Calculated properties

| Compound | System | Theory | Remark | Initial-state contribution to the In 3d XPS binding-energy shift from the pristine crystal, averaged over 6 atoms 3.3 Å from the defect centre [eV] | Initial-state contribution to the In 3d XPS binding-energy shift from the pristine crystal, averaged over 3 atoms 3.8 Å from the defect centre [eV] |
|---|---|---|---|---|---|
| bixbyite indium(III) oxide | point defect Mg<sub>In</sub>, charge state -1, at the In site with 6 O neighbors at 2.18 Å | r2SCAN | such values missed their lab check, which had only other elements | -0.42 | -0.34 |